According to GGA-PBE, a (110)-oriented surface of La₃Tl₅ in Cmcm, No. 63 has an E_surf of 0.7 J/m^2.
According to PBE-D3(BJ), zeolitic SiO₂ (framework type GME) at 250 K under a pressure of 2.5 bar has a relative energy (quartz form = 0) of 13.7 kJ/mol per T.